Calculated properties

When AgYBaS$_3$ [Cmcm, No. 63] is calculated with r²SCAN, the EFG tensor eigenvalue V$_{zz}$ for Ag is -3.15 ×10²¹ V/m², the Ag quadrupolar asymmetry parameter η$_Q$ is 0.82, the EFG tensor eigenvalue V$_{zz}$ for Ba is -1.05 ×10²¹ V/m², the Ba quadrupolar asymmetry parameter η$_Q$ is 0.55, the magnitude of C$_Q$(Ba) is 6.00 MHz and the frequency of the uppermost Ba NQR line is 3.15 MHz.
We ran r²SCAN on BiTi$_2$ [I4/mmm, No. 139] and found that its EFG tensor eigenvalue V$_{zz}$ for Bi is -14.7 ×10²¹ V/m², its Bi quadrupolar asymmetry parameter η$_Q$ is 0.04, its magnitude of C$_Q$(Bi) is 150 MHz and its frequency of the uppermost Bi NQR line is 25.0 MHz.